- amorphous In-Zn oxide (In:Zn = 2:1), O atom (neighbours Zn at 1.96 Å (which has 4 O), In at 2.04 Å (5 O), In at 2.13 Å (6 O)), defect-free, quenched sample 6, 1 eV broadening, energy scale calibrated to ZnO's measured peak: r2SCAN with half a core hole (remark: not checked against measurements; a learned potential made the glass) peak cross-section of the O K-edge absorption (1st of 3 peaks) 0.96 Mb, peak cross-section of the O K-edge absorption (2nd of 3 peaks) 1.18 Mb, peak cross-section of the O K-edge absorption (3rd of 3 peaks) 0.44 Mb
- fluorine-on-oxygen substitutional defect in amorphous indium-gallium-zinc oxide (In:Ga:Zn molar ratio of 3:1:1), averaged over sites: HISS (remark: a learned potential made the glass; not checked against measurements; a lower hop is often missed; one hop doesn't show how mobile it is) lowest single-hop barrier (charge +1, F moves to another place) 1.52 eV
- theta-aluminium oxide in C2/m, Al vacancy, on Al bonded to 4 O at 1.77 Å on average, magnetization 2 μB per cell at charge -1 and 1 μB per cell at charge -2, not the lowest-energy form at charge -2: HISS (remark: this method missed its lab check) transition level above valence band (-1/-2) 3.11 eV, transition level below conduction band (-1/-2) 4.73 eV
- the reaction CH2CH2I* + O* → CH2ICH* + OH* on W(110): optB88-vdW//rev-vdW-DF2 (remark: not checked against measurements) reaction energy (each species adsorbed separately) 1.02 eV
- H-terminated Ge(001)-(2×1) except at the reaction site, reaction Ge2H6(g) → GeH3* + GeH3* (dissociative adsorption; GeH3 goes to the B atom and GeH3 to the Ge atom) at the two atoms of one dimer (bare Ge and bare B), surface cell area 2.56 nm²: r2SCAN+rVV10 (remark: other bonds change too; the product isn't quite the equation's) zero-point correction to the reaction energy (from the separated reactants to the product) 0.00 eV
- hafnium dioxide in Pca21, Sr at the Hf position next to Y at the Hf position, charge 0, spin 1/2, about C1 symmetry, nucleus: Sr with 8 O at 2.33 to 2.86 Å, part of the defect, 2.47 Å from the atom with the most spin: DFT-HSE06 (remark: a lower, rearranged state exists; the electron may be partly the host's own) quadrupole coupling eQVzz/h of ⁸⁷Sr -87.4 MHz, field-gradient asymmetry η 0.73, net spin on the atom (in its Voronoi cell) 0.000 electrons, net s spin on the atom (in its PAW sphere) -0.001 electrons, net p spin on the atom (in its PAW sphere) 0.001 electrons, net d spin on the atom (in its PAW sphere) -0.001 electrons
- titanium trialuminide in I4/mmm, diffusion of interstitial P, P kicks out Al and occupies its site en route, parallel to [001], the direction of fastest transport, in 1 bar PH3 + 1 bar H2, dilute-solution approximation, ignoring compound precipitation: r2SCAN + harmonic transition-state theory (remark: not checked against measurements) log10 of the permeability in atoms/(m s) (100 °C) -14.5, log10 of the permeability in atoms/(m s) (400 °C) 2.6, log10 of the permeability in atoms/(m s) (800 °C) 10.6
- an extra W atom in fluorosilicate glass (SiOF) with 7% F, charge 0, mean over cells' lowest sites: HSE06 on r2SCAN geometries (remark: not checked against measurements; the glass is a bond-switching model) solution energy (against a free W atom) -1.40 eV
- interstitial O at the Σ5 (310)[001] symmetric tilt grain boundary in fcc Cu, one O atom per 0.20 nm² of boundary, pulled along its normal at 0 K with the lateral lattice held, 40-site bicrystal 3.6 Å across at its narrowest with boundaries 12 Å apart, strain counted from the clean bicrystal's length, tension positive: RPBE normal stress (at 14.25% strain) 7.3 GPa, normal stress (at 15% strain) 7.0 GPa, normal stress (at 18% strain) 7.4 GPa
- Si0.5Ge0.5(100) with OH on the Si atom and H on the Ge atom of every dimer, alternating sides along the row, band of the bend of GeH bonded to three Si (2 modes per cell) at the reacting site after the step O-H* + HfCl4 → O-HfCl3* + HCl, 1.2 nm² supercell: r2SCAN+rVV10 (remark: not checked against measurements; one random arrangement of the alloy; the product may have lower forms) infrared intensity (per cell, field normal to the surface) 0.9 km/mol
- platinum dialuminide in Fm-3m, Ga diffusion by exchange with a vacancy, substituting for Al, as a complex with a vacant Al site: DFT-r2SCAN Bader charge of Ga (at the transition state) 0.55 e, magnetic moment of Ga (at the transition state) 0 μB, relaxation volume (at the transition state) -3.7 Å³, shortest Ga-Pt distance (at the transition state) 2.55 Å, shortest Ga-Al distance (at the transition state) 2.92 Å
- 1T-ZrS2 monolayer, free-standing, with one top-side S point vacancy and one Cd atom: RPBE on r2SCAN+rVV10 geometries (remark: not checked against measurements; assumes that the spin changes freely) barrier to pass through the sheet from where it lands (from above) 3.34 eV, barrier to pass through the sheet from where it lands (from below) 2.89 eV
- zinc-blende indium(III) phosphide in F-43m, Cr at the In position, total magnetic moment 2 μB for q = +1 and 3 μB for q = 0: DFT-r2SCAN (remark: may be a broken-symmetry spin state; this method missed its lab check) transition level above valence band (+1/0) 0.30 eV, transition level below conduction band (+1/0) 0.73 eV; vs expt.: InP (F-43m): defect level above the valence band = 0.61 eV (for Cr, donor, Cr4+/Cr3+, DLTS and DLOS), defect level above the valence band = 0.56 eV (for Cr, donor, substitutional, temperature-dependent Hall effect)
- gaseous Hf(OMe)3(py), name: trimethoxo(pyridine)hafnium: ωB97M-V//ωB97X-D3(BJ) (remark: not checked against measurements) adiabatic ionization energy 4.51 eV
- metallic rhodium in Fm-3m, under (001)[110] shear, all other stress components relaxed: DFT-r2SCAN (remark: past the first instability in r2SCAN) strain energy (at 14% shear strain) 148.1 meV/atom, strain energy (at 17.5% shear strain) 216.2 meV/atom, strain energy (at 18.6% shear strain) 237.5 meV/atom, strain energy (at 21% shear strain) 286.8 meV/atom, strain energy (at 24.5% shear strain) 352.6 meV/atom
- dangling bond on a silicon atom with two Si and one O nearest neighbors, in the vicinity of the HfSiO4/Si(001) interface, 0.7 Å into the Si from interface 1, the upper (001) face of Si against HfSiO4, total charge -1, reaction: Si-H + H in a bond of the channel → bare Si + H2: HISS (remark: one path at one site in one model; the bonds that change differ from those named; the reactants have a lower arrangement; the same calculation in HSE06 missed its lab check) energy of the initial state relative to the neutral dangling bond alone, H2 in the gas and an electron at the conduction edge of Si -0.45 eV
- Ga–O bond cleavage in GaCl2(H2O)-OGa(OH)2(H2O) (a cluster model of Ga2O3) by OH⁻ in aqueous solution, hydrolytic pathway, 1 M etchant, 3 added explicit waters: r2SCAN-D4/SMD//B3LYP-D4 (remark: this method missed its lab check; includes the metal's uptake of water; the metal may hold too few waters; forms with a further bridge, which can be much lower, were left out) Gibbs energy of the reactant complex relative to the separated reactants (25 °C) -69.3 kJ/mol, Gibbs energy of the transition state relative to the separated reactants (Ga-O breaks, 25 °C) -41.5 kJ/mol, Gibbs energy of the product complex relative to the separated reactants (25 °C) -61.8 kJ/mol
- purple gold in Fm-3m, isolated [100] wire in vacuum, 1.17 nm in diameter,, 36 atoms/cell, cell formula Al24Au12: RPBE on rescaled r2SCAN geometries (remark: this method missed its lab check on elements' work functions; partly reconstructed from the ideal cut) work function 4.34 eV
- Pbcn ZrO2 (100) slab in vacuum (6 cation layers), 1 adsorbed HF per face per 29 Å² surface unit cell, indices based on a 5.0 × 5.6 × 5.2 Å unit cell: one-shot HSE06 on r2SCAN+rVV10 orbitals and geometries (remark: not checked against measurements; the Pbcn crystal isn't quite a minimum; the bare film is only metastable; sensitive to the arrangement of H) change in ionisation energy from the bare film (from the bulk band edge, mean of both faces) 0.57 eV
- the gas-phase dissociative ionization e⁻ + Zr(NCO)(NMe2)3 → Zr(NCO)(NMe2)2⁺ + NMe2 + 2 e⁻: B2GP-PLYP-D3(BJ)//ωB97X-D3(BJ) (remark: not checked against measurements) thermochemical threshold energy at 0 K 9.77 eV
- reaction Co(acac)2* → Co(acac)* + acac* on Si-terminated CoSi2(111) precovered with 5.4 Cl per nm², 1.49 nm² cell, acac: acetylacetonate: r2SCAN+rVV10//rev-vdW-DF2 (remark: the same calculation in rev-vdW-DF2 missed its lab check on clean surfaces' barriers; a lower path may have been missed; DFT didn't follow the whole path; may be bound too weakly, as this method favours another spin; the top lies below the separated reactants or products) activation barrier from the adsorbed reactant -0.17 eV, energy of the transition state relative to the gas-phase reactant -2.02 eV
- indium gallium oxide (amorphous, 1 In per 5 Ga), O atom (bonded to 3 Ga at 1.88 to 1.96 Å), sample 6, generated by quenching, no defect introduced: r2SCAN with semicore states (remark: such values missed their lab check; a learned potential made the glass) quadrupole coupling C_Q of ¹⁷O 5.71 MHz
- Al_Si near the interface of the Si3N4-capped polar faces of Al0.25Ga0.75N, within amorphous Si3N4, 1.7 Å from interface 1 (Al0.25Ga0.75N (0001), metal face, against Si3N4), 4 N neighbours at the site: DFT-r2SCAN (remark: one site in one model; one charge is only metastable; the glass itself may hold the carrier; involves a charge at which the stack's own anions bond to each other; the same calculation in HSE06 missed its lab check) transition level above valence band of Al0.25Ga0.75N (+1/0) -0.19 eV
- β-ZrF4(100) with one added ZrF4 unit, reaction ZrBr4* → ZrBr4(g) at the added Zr atom (originally bonded to 6 F), surface unit cell of 1.54 nm²: r2SCAN+rVV10 (remark: not checked against measurements; a state may be metastable) desorption energy of the etch product 1.39 eV
- hexagonal lanthanum(III) oxide, Bi at the La position, total magnetic moment 0 μB for q = +2 and 1 μB for q = +1: HISS (remark: one charge is never the lowest (negative U)) mass-weighted displacement ΔQ between the charge states (+2/+1) 12.71 amu^½ Å, largest displacement of an atom between the charge states (+2/+1) 1.15 Å
- gaseous SnMe2(OMe), name: methoxodimethyltin: binary-encounter-Bethe (BEB) theory on Hartree-Fock orbitals with an ωB97M-V threshold (remark: this method missed its lab check) peak total electron-impact ionization cross section 14.2 Å²
- rutile titania in P42/mnm, Re at the Ti position, total magnetic moment 3 μB for q = 0 and 4 μB for q = -1: DD-r2SCAN (remark: the spin is unsure; depends on the cell's size; such values missed their lab check) vertical photoionization energy (electron release from charge -1) 1.13 eV
- Co(0001) (clean surface), C atom (in C3H9Si; bonded to 3 H and Si; one of 3 alike) of the adsorbed product of the step SiHMe3 → SiMe3* + H*, surface coverage 1.19 nm⁻²: r2SCAN ΔSCF on r2SCAN+rVV10 geometries (remark: its lab check passed, but had no case like this; the product may have lower forms) core-level C 1s binding energy (from the Fermi level, calibrated to one measured line) 283.41 eV
- β-Si3N4(0001) (NH2: 6.0/nm², NH: 6.0/nm²), reaction N-H* + InCl3 → N-InCl2* + HCl (first ligand exchange), 1.50 nm² surface cell: transition-state theory on r2SCAN+rVV10 (remark: this method missed its lab check on barriers; the products lie above the transition state) log10 of the rate constant of crossing the barrier in s⁻¹ (from the adsorbed state, 100 °C) 2.5, log10 of the rate constant of crossing the barrier in s⁻¹ (from the adsorbed state, 200 °C) 4.5, log10 of the rate constant of crossing the barrier in s⁻¹ (from the adsorbed state, 300 °C) 5.8, log10 of the rate constant of crossing the barrier in s⁻¹ (from the adsorbed state, 400 °C) 6.7
- gallium zinc oxide (amorphous, 1 Ga per 1 Zn), O atom (bonded to 2 Ga and 1 Zn at 1.82 to 2.01 Å), sample 3, generated by quenching, no defect introduced: r2SCAN with semicore states (remark: such values missed their lab check; a learned potential made the glass) quadrupole coupling C_Q of ¹⁷O 5.79 MHz
- zinc-blende GaAs in F-43m, C on As's site next to Ga on As's site, charge 0, spin 1/2, about Cs symmetry, nucleus: As with 4 Ga at 2.45 to 2.47 Å, 4.02 Å from the atom with the most spin, mean of 2 alike: r2SCAN on HSE06 geometries (remark: probably depends on the cell's size) net spin on the atom (in its Voronoi cell) 0.061 electrons
- bare C54-TiSi2(001), N atom (bonded to 2 C and Si; one of 3 alike) of intact adsorbed SiH(NMe2)3, coverage 0.64 per nm²: r2SCAN ΔSCF on r2SCAN+rVV10 geometries (remark: its lab check passed, but had no case like this; the thin slab distorts; the surface is metastable, as it has a lower form; the hole is probably overscreened in this small cell) core-level N 1s binding energy (from the Fermi level, calibrated to one measured line) 399.43 eV